Compound & System & Method & Remark & Result \\
\hline
bare TiN(100) & reaction [C6H6N]* + Ru(EtCp)(NC4H4) → EtCp* + [C6H6N]Ru(NC4H4) (Ru(EtCp)(NC4H4) = (ethylcyclopentadienyl)(pyrrolyl)ruthenium) at a full inhibitor layer of aniline (bound by aniline → C6H6N* + ½ H2; 4.5 per nm²), 1.78 nm² cell, gas at 10 Pa & transition-state theory on optB88-vdW//r2SCAN+rVV10 & not checked against measurements; from a constrained structure, not a true saddle; its electronic state is in doubt; with estimated vibrations & lg(k/s⁻¹) for the reaction starting from the adsorbed state, 250 °C -50.3 \\
a-HfO2 with an OH site density of 6.7 sites/nm² & reaction O-[C3H9Si]* + ZrCp(NMe2)3 → O-Zr(C5H5)(NMe2)2* + [C3H9Si]NMe2 (ZrCp(NMe2)3 = (cyclopentadienyl)tris(dimethylamido)zirconium) at a full inhibitor layer of (dimethylamino)trimethylsilane (bound by SiMe3(NMe2) + H* → SiC3H9* + C2H7N; 2.5 per nm²), 1.19 nm² cell, gas at 10 Pa & transition-state theory on rev-vdW-DF2//r2SCAN+rVV10 & not checked against measurements; a higher saddle may lie on the way; from a constrained structure, not a true saddle; one patch of a glass that a learned potential made; with estimated vibrations & lg(k/s⁻¹) for the reaction starting from the adsorbed state, 250 °C -18.2 \\
Si(100)-(2×1), with one NH2 and one H on each dimer, and every NH2 on the same side of the row & reaction N-H* + MoO2Cl2 → N-MoOCl2(OH)*, 1.18 nm² cell, gas at 10 Pa & transition-state theory on optB88-vdW//r2SCAN+rVV10 & r2SCAN+rVV10 missed its lab check on sticking probabilities; a spin crossing wasn't calculated; other bonds change too; the saddle may be that of another motion & lg(k/s⁻¹) for the reaction starting from the adsorbed state, 250 °C 8.1 \\
wurtzite-type CoO(0001) surface with a bridging OH coverage of 5.7 nm⁻² (model of the native oxide of Co) & reaction Mo(C6H6)2 → C12H11Mo* + H* (by C-H scission), 1.40 nm² cell, gas at 10 Pa & transition-state theory on HSE06-D3(BJ)//r2SCAN+rVV10 & r2SCAN+rVV10 missed its lab check on sticking probabilities; a lower path may exist; with estimated vibrations & lg(k/s⁻¹) for the reaction starting from the adsorbed state, 250 °C -8.1 \\
a-SiO2 with an OH site density of 4.1 sites/nm² & reaction Ru(tmm)(CO)3 → Ru(tmm)(CO)2* + CO (Ru(tmm)(CO)3 = tricarbonyl(trimethylenemethane)ruthenium) at a full inhibitor layer of phenylphosphonic acid (bound by PhPO3H2 + OH* → PC6H6O3* + H2O; 3.4 per nm²), less one molecule per cell,, 1.45 nm² cell, gas at 10 Pa & transition-state theory on rev-vdW-DF2//r2SCAN+rVV10 & not checked against measurements; a higher saddle may lie on the way; an upper limit; from a constrained structure, not a true saddle; one patch of a glass that a learned potential made; the constraint may raise the top; the slab has a lower form; with estimated vibrations & lg(k/s⁻¹) for the reaction starting from the adsorbed state, 250 °C -21.5 \\
clean W(110) & reaction [C6H5N]H* + MoO2(acac)2 → [C6H5N]MoO2(acac)* + Hacac (MoO2(acac)2 = bis(acetylacetonato)dioxomolybdenum) at a full inhibitor layer of aniline (bound by aniline → C6H6N* + ½ H2; 2.7 per nm²), 1.48 nm² cell, gas at 10 Pa & transition-state theory on rev-vdW-DF2//r2SCAN+rVV10 & not checked against measurements; from a constrained structure, not a true saddle; with estimated vibrations & lg(k/s⁻¹) for the reaction starting from the adsorbed state, 250 °C -2.2 \\
distorted cubic TaN(100), bare & reaction RuCpEt(CO)2 → C9H9O2Ru* + H* (by C-H scission, on the surface's metal atoms; RuCpEt(CO)2 = dicarbonyl(cyclopentadienyl)(ethyl)ruthenium), 1.54 nm² cell, gas at 10 Pa & transition-state theory on optB88-vdW//r2SCAN+rVV10 & r2SCAN+rVV10 missed its lab check on sticking probabilities; a structure isn't fully relaxed; its electronic state is in doubt; the ideal slab's distortion is peculiar to this cell; with estimated vibrations & lg(k/s⁻¹) for the reaction starting from the adsorbed state, 250 °C 0.6 \\
β-Si3N4(0001) surface with OH and NH densities of 6.0 and 6.0 nm⁻², respectively & reaction O-H* + Ru(EtCp)(dmpd) → O-Ru(dmpd)* + EtCpH (Ru(EtCp)(dmpd) = (2,4-dimethylpentadienyl)(ethylcyclopentadienyl)ruthenium), 1.50 nm² cell, gas at 10 Pa & transition-state theory on rev-vdW-DF2//r2SCAN+rVV10 & this method missed its lab check on sticking probabilities; the slab has a lower form & lg(k/s⁻¹) for the reaction starting from the adsorbed state, 250 °C -2.1 \\
clean Cu(111) & reaction HfCp2Me2 → HfC11H13* + CH3* (HfCp2Me2 = bis(cyclopentadienyl)dimethylhafnium) at a full inhibitor layer of 3-hexyne (bound by hexyne → C6H9* + ½ H2; 2.7 per nm²), 1.48 nm² cell, gas at 10 Pa & transition-state theory on optB88-vdW//r2SCAN+rVV10 & not checked against measurements; a higher saddle may lie on the way; a surface atom is drawn up, over an unknown barrier; an unconfirmed saddle; with estimated vibrations & lg(k/s⁻¹) for the reaction starting from the adsorbed state, 250 °C -22.3 \\
bare Ru(0001) & reaction TiI4 → TiI3* + I* at a full inhibitor layer of butanethiol (bound by BuSH → C4H9S* + ½ H2; 5.7 per nm²), 1.57 nm² cell, gas at 10 Pa & transition-state theory on optB88-vdW//r2SCAN+rVV10 & not checked against measurements; from a constrained structure, not a true saddle; its electronic state is in doubt; the inhibitors move aside, over an unknown barrier; the top may be a constrained point on the way into the layer; with estimated vibrations & lg(k/s⁻¹) for the reaction starting from the adsorbed state, 400 °C -20.3 \\
a-Al2O3 with an OH site density of 7.2 sites/nm² & reaction C10H23Si* + H2 → C10H24Si + H* at a full inhibitor layer of (dimethylamino)dimethyl(octyl)silane (bound by SiMe2(nOct)(NMe2) + H* → SiC10H23* + C2H7N; 2.7 per nm²), 1.11 nm² cell, gas at 10 Pa & transition-state theory on HSE06-D3(BJ)//r2SCAN+rVV10 & r2SCAN+rVV10 missed its lab check on layers' densities and losses; a lower path may exist; crowded by its periodic images; includes a surface proton's move; one patch of a glass that a learned potential made; other bonds change too; the slab has a lower form; with estimated vibrations & lg(k/s⁻¹) for the reaction starting from the adsorbed state, 250 °C -11.2 \\
(2×1)-O/Mo(110) with 1/2 ML of O at 3-fold sites & reaction [C6H5N]H* + Hf(NMe2)4 → [C6H5N]Hf(NMe2)3* + HNMe2 (Hf(NMe2)4 = tetrakis(dimethylamido)hafnium) at a full inhibitor layer of aniline (bound by aniline → C6H6N* + ½ H2; 3.9 per nm²), less one molecule per cell,, 1.82 nm² cell, gas at 10 Pa & transition-state theory on rev-vdW-DF2//r2SCAN+rVV10 & not checked against measurements; from a constrained structure, not a true saddle; with estimated vibrations & lg(k/s⁻¹) for the reaction starting from the adsorbed state, 250 °C -9.4 \\
a-MoO3 surface (4.1 OH nm⁻²) representing the native oxide of molybdenum & reaction [C5H4N]H* + Ru(EtCp)2 → [C5H4N]Ru(EtCp)* + EtCpH (Ru(EtCp)2 = bis(ethylcyclopentadienyl)ruthenium) at a full inhibitor layer of pyridine (bound by pyridine → C5H4N* + H*; 2.0 per nm²), less one molecule per cell,, 1.46 nm² cell, gas at 10 Pa & transition-state theory on rev-vdW-DF2//r2SCAN+rVV10 & not checked against measurements; a structure isn't fully relaxed; from a constrained structure, not a true saddle; one patch of a glass that a learned potential made; with estimated vibrations & lg(k/s⁻¹) for the reaction starting from the adsorbed state, 250 °C -16.1 \\
W native oxide, modeled as a-WO3 with 4.1 OH/nm² & reaction [C4H9O3P]H* + MoO2Cl2 → [C4H9O3P]MoO2Cl* + HCl at a full inhibitor layer of butylphosphonic acid (bound by BuPO3H2 + OH* → PC4H10O3* + H2O; 1.4 per nm²), 1.46 nm² cell, gas at 10 Pa & transition-state theory on optB88-vdW//r2SCAN+rVV10 & not checked against measurements; one patch of a glass that a learned potential made; with estimated vibrations & lg(k/s⁻¹) for the reaction starting from the adsorbed state, 400 °C 9.3 \\